DFT results

Formula  Symmetry  Theory  Mean atomic volume [A^3/atom]
Am6 Cd1 S14 Si2  P3  r2SCAN meta-GGA  22.1